Computed values

According to r2SCAN+SOC, neutral antisite Sr on the Zn sublattice in SrMg2Zn2 [I4/mmm] (25 atoms/cell) has a density of states within about 0.4 eV of the Fermi energy of 0.557 states/eV per atom. At the AM05 level, Hf3Te [I-4] shows a density of states within about 0.4 eV of the Fermi energy of 0.689 states/eV per atom. At the HISS level, ReFe [Pmma] shows a density of states within about 0.4 eV of the Fermi energy of 0.653 states/eV per atom. At the HSE level, a neutral vacant O site (4-fold site) in Al3PO7 [R3m] (33-atom supercell, elemental reference states) (remark: doubtful: two programs disagree under PBEsol) shows an E_f of 5.6 eV. According to GGA-PBEsol, Y2PdGa (110) [P4/mmm] (film 9.9 angstroms in thickness) (remark: doubtful) has a density of states within about 0.2 eV of the Fermi energy of 0.688 states/eV per atom. According to HSE, Ti3VCN3 (11-20) [R3m] (film 7.4 angstroms in thickness) has a WF of 3.3 eV. According to r²SCAN, the (100) surface of Cr4Fe5 [I4/mmm] (8.3 Å film) (remark: doubtful) has an average nearest-neighbor distance ⟨dNN⟩ of 2.466 Å, a film thickness (nucleus to nucleus) of 7.744 Å and a minimum interatomic distance of 2.425 Å. At the r²SCAN level, FeCo2Ni (11-20) [R3m] (film 3.7 angstroms in thickness) shows a density of states within about 0.2 eV of the Fermi energy of 0.830 states/eV per atom, a spin polarization near EF of -65.10 % and a maximum site-projected spin moment of 3.206 μ_B. According to DD-r2SCANH, Ir substituting for Mo in BaMoO4 [C2/c] (1 in 4) has a theoretical gap between the highest occupied and lowest unoccupied levels of 3.160 eV, a M_tot per cell of 1 μ_B and a maximum site-projected spin moment of 0.487 μ_B. At the r2SCAN+D3(BJ)+SOC level, SrYIr4 [F-43m] shows a density of states within about 0.4 eV of the Fermi energy of 0.771 states/eV per atom. According to HSE, a neutral vacant Zr site (site 1 of 2) in Zr3Pd4Sb4 [I-42m] (33-atom supercell, elemental reference states) (remark: doubtful: it includes the strain energy of another functional's geometry) has an E_f of 4.7 eV. At the r2SCAN+D3(BJ) level, Br substituting for Se (next to 3 Mo) in TiMo3Se6Te2 [Imm2] (1 in 12) shows a density of states within about 0.4 eV of the Fermi energy of 0.303 states/eV per atom. At the HSE level, Ag substituting for Cu in NaCuMnSe2 [Cm] (1 in 6) shows a theoretical largest energy gap near the Fermi level of 1.668 eV, a theoretical gap between the highest occupied and lowest unoccupied levels of 1.668 eV, a M_tot per cell of 0.000 μ_B and a maximum site-projected spin moment of 4.433 μ_B. According to r2SCAN+SOC, substitutional Zn on the Al site (6-fold site) in Sr2CaAg2Al7 [C2/m] (1 out of 21) has a density of states within about 0.4 eV of the Fermi energy of 0.384 states/eV per atom. According to GGA-PBEsol, substitutional Ge on the Si site (5-fold site) in La2Pt4SnSi3 [C222] (1 out of 9) has an energy of substitution of 0.4 eV. According to r²SCAN, the (001) surface of ZrS2 [Fd-3m] (5.1 Å film) has an E_vac − E_CBM of 4.6 eV.